Within DFT-r2SCAN, LaAuZnP2 (#8) is found to have a density of 7.42 g/cm³, an energy above competing phases of 36 meV/atom, a cohesive energy of 3.97 eV/atom and a states at Fermi level of 0.02 per eV per atom.

Within r²SCAN+rVV10, the (001) surface of Ag2HgSnS4 (#121) is found to have a surface energy of 0.39 J/m².